Cr₃C in #71; DFT (PBEsol); lowest optical phonon at the zone centre (negative if imaginary) 202.1 cm⁻¹